Calculated properties

With r2SCAN + spin-orbit coupling, we obtain for p-type carriers in Bi<sub>2</sub>P<sub>4</sub>O<sub>13</sub> (C2/c) a peak thermoelectric power factor per relaxation time at room temperature of 8.7 ×10¹⁰ W/(m K² s), a peak thermoelectric power factor per relaxation time at 600 K of 12 ×10¹⁰ W/(m K² s) and a peak thermoelectric power factor per relaxation time at 900 K of 13 ×10¹⁰ W/(m K² s).
With r2SCAN + spin-orbit coupling, we obtain for p-type carriers in La<sub>2</sub>HfO<sub>5</sub> (Pnma) a peak thermoelectric power factor per relaxation time at room temperature of 12 ×10¹⁰ W/(m K² s), a peak thermoelectric power factor per relaxation time at 600 K of 13 ×10¹⁰ W/(m K² s) and a peak thermoelectric power factor per relaxation time at 900 K of 12 ×10¹⁰ W/(m K² s).